Calculated properties

[r²SCAN] monoclinic HfO2, Ti_Hf-N_i associate, charge -1, on the O site with 3 Hf at 2.04 to 2.14 Å (remark: such values missed their lab check): O 1s EB(defective) − EB(pristine) in the initial-state picture for an atom 3.2 Å from the defect centre = -0.54 eV, initial-state O 1s core-level binding-energy shift relative to the perfect crystal (single atom 3.4 Å from the defect center, lower value of the 2 inequivalent sites at that distance) = -0.27 eV, initial-state O 1s core-level binding energy shift relative to the pristine crystal, averaged over 2 atoms at 3.4 Å from the defect center (higher value of 2 inequivalent site types at that distance) = -0.18 eV, O 1s EB(defective) − EB(pristine) in the initial-state picture for an atom 3.7 Å from the defect centre = -0.10 eV
[HSE] H interstitial near the SiO2/Si(001) interface (model 2), 1.4 Å into the Si from interface 1, bonded to 2 Si at charge +1, bonded to 1 Si at charge -1 (remark: one site in one model): spin-only total magnetic moment of the supercell, charge state +1 = 0.00 Bohr magnetons, nearest-neighbor distance of the H atom, to Si, charge state +1 = 1.630 Å, q_IAO(H), charge state +1 = -0.19 e
[LAK ΔSCF on r²SCAN geometries] amorphous ternary oxide containing indium and gallium in a mole ratio of 2 to 1, O atom (neighbours Ga at 1.88 Å (which has 5 O), In at 2.11 Å (6 O), In at 2.11 Å (6 O); 3.14 Å from the defect) at interstitial H (charge -1; as H on metal; nearest metals In at 1.8 Å, Ga at 2.5 Å, Ga at 2.8 Å, Ga at 2.9 Å and Ga at 3.0 Å) (remark: not checked against measurements; a learned potential made the glass; usually not the lowest form at this charge; includes a lasting rearrangement of the glass; without the cell's charged background, about 0.2 eV higher per unit of positive charge): O 1s core-level shift (CLS) from the mean O binding energy in the pristine film = -0.44 eV
[HSE06-D3(BJ)//r²SCAN+rVV10] alpha-cristobalite SiO2 (101) surface, single silanol coverage 4.9 /nm², reaction O-Cu(acac)* + H2 → O-CuH* + Hacac (co-reactant's ligand exchange; following O-H* + Cu(acac)2 → O-Cu(acac)* + Hacac; the grafted Cu is bonded to one O of the surface), 1.63 nm² cell (remark: r2SCAN+rVV10 missed its lab check on barriers): transition-state energy relative to the adsorbed state = 1.12 eV, transition state energy with respect to the isolated reactants = 1.06 eV, reverse activation energy from the adsorbed products = 0.68 eV, overall energy barrier including desorption (largest rise from any state to a later one) = 1.53 eV
[r²SCAN+rVV10] Mo(110)/wz-Al0.67Sc0.33N(0001)/Mo(110) heterostructure under short-circuit conditions, 8 cation planes thick, ordered alloy with zigzag chains of the rarer cation, bcc Mo strained to fit the film, abrupt single-domain model, with Hf in place of all the outermost cations at its top interface, polarized toward the top interface, planes counted from the interface that the polarization points away from (remark: not checked against measurements): Bader charge averaged over the cations in cation plane 1 = 2.18 e, Bader charge averaged over the cations in cation plane 2 = 2.22 e, Bader charge averaged over the cations in cation plane 3 = 2.23 e, Bader charge averaged over the cations in cation plane 4 = 2.22 e, Bader charge averaged over the cations in cation plane 5 = 2.22 e, Bader charge averaged over the cations in cation plane 6 = 2.22 e
[rev-vdW-DF2] CH2OH/Mo(110) with 2.3 acac nm⁻² preadsorbed, 1.75 nm² cell, acac: acetylacetonate (remark: the layer has a lower arrangement that the search missed): q_ads (Bader) = -0.55 e, ΔWF on adsorption = -0.17 eV, top harmonic vibrational frequency of the adsorbed species = 3445 cm-1
[optB86b-vdW on r²SCAN geometries] trigonal Ni-Al compound Ni2Al3 [P-3m1, No. 164], vacancy-assisted In migration, on Al's site, paired with a vacancy of Al (remark: not checked against measurements; the host rearranges differently round the pair and the lone vacancy; in the lowest pair an atom of Ni has filled the Al vacancy and left its own site empty): solute–vacancy binding enthalpy at 0 K (positive when the pair is bound) = 0.51 eV
[RPBE//rev-vdW-DF2] *SiClI2 → *SiClI + *I on the Si/Ti-terminated Ti5Si3(0001) facet (remark: not checked against measurements; the program warned about an electronic state): surface reaction energy ΔE, each adsorbate in its own cell = -1.35 eV
[rev-vdW-DF2] H-saturated Si(100)-2×1 (two H per dimer, one on each Si), band of the symmetric Si-O stretch of O bonded to C and Si (the higher in wavenumber of 2 such; one mode per cell) at the reacting site after the step Si-H* + SiPh(OMe)3 → Si-SiPh(OMe)2* + MeOH, 1.2 nm² cell (remark: the product may have lower forms): average bond length for the stretching mode = 1.658 Å
[G0W0@ωB97X-D3(BJ)//ωB97X-D3(BJ)] gaseous Ru(CO)3(PF3), name: tricarbonyl(trifluorophosphine)ruthenium (remark: not checked against measurements): IE of occupied level 19, numbered from the top with degenerate levels merged = 19.7 eV, IE of occupied level 20, numbered from the top with degenerate levels merged = 22.3 eV, IE of occupied level 21, numbered from the top with degenerate levels merged = 34.7 eV, IE of occupied level 22, numbered from the top with degenerate levels merged = 35.5 eV, IE of occupied level 23, numbered from the top with degenerate levels merged = 38.0 eV, IE of occupied level 24, numbered from the top with degenerate levels merged = 39.6 eV
[r²SCAN] cubic Ni-Al compound NiAl [Pm-3m, No. 221], vacancy-assisted Cr migration, on Al's site, paired with a vacancy of Al (remark: not checked against measurements; activation energies built on it missed their lab check): activation energy for migration in three dimensions = 2.31 eV, maximum saddle-point energy of the dopant-moving jumps, with the lowest dopant–vacancy pair as zero = 2.31 eV
[GGA-PBEsol] polar orthorhombic (Pca21) HfO2 with Al on 12.5% of the cation sites and W on 6.25% of the cation sites, stress-free, one quasi-random Hf26Al4W2O64 cell (remark: not checked against measurements): Hill average of the bulk modulus, KH = 148 GPa, shear modulus G (VRH) = 80 GPa